According to DFT (r2SCAN), Mg on Si's site next to Ti on Si's site in 4H-SiC [P63mc] (4H polytype, charge -2, on the Si site with 4 C at 1.88 to 1.89 Å) (remark: such values missed their lab check) has an initial-state Si 2p core-level shift (CLS, binding-energy scale) from pristine bulk for one atom in the shell 2.7 Å from the defect center, higher in value of the shell's 2 site classes of -0.89 eV, a C 1s EB(defective) − EB(pristine) in the initial-state picture for an atom 3.4 Å from the defect centre of -1.06 eV, a Si 2p EB(defective) − EB(pristine) in the initial-state picture for an atom 3.4 Å from the defect centre of -0.94 eV, a Si 2p EB(defective) − EB(pristine) in the initial-state picture for an atom 3.5 Å from the defect centre of -0.65 eV, a C 1s EB(defective) − EB(pristine) in the initial-state picture for an atom 3.5 Å from the defect centre of -1.91 eV and a Si 2p EB(defective) − EB(pristine) in the initial-state picture for an atom 4.0 Å from the defect centre of -0.93 eV.